Simulation summary

formula, case, theory, remark, result
gas-phase dissociative ionization e⁻ + SiF(NMe2)2 → SiF(NMe2)⁺ + NMe2 + 2 e⁻, -, PBE0-D3(BJ)//ωB97X-D3(BJ), not checked against measurements, thermochemical threshold energy at 0 K 10.68 eV
clean Mo(110), "surface Mo atom (bonded to H and 10 Mo, and to C and Al of the adsorbate; 0.2 Å above the adsorbate-free surface's top heavy atom) beside intact adsorbed AlMe2(OiPr), surface coverage 0.89 nm⁻²", r²SCAN ΔSCF on r²SCAN+rVV10 geometries, "its lab check passed, but had no case like this; at best metastable, as a reacted form is lower", "core-level Mo 3d5/2 binding energy (from the Fermi level, calibrated to one measured line) 227.93 eV; core-level Mo 3d5/2 binding-energy shift (relative to the substrate's own line) 0.04 eV; initial-state part of the Mo 3d5/2 shift (relative to the substrate's own line) 0.17 eV; final-state (screening) part of the Mo 3d5/2 shift (relative to the substrate's own line) -0.13 eV"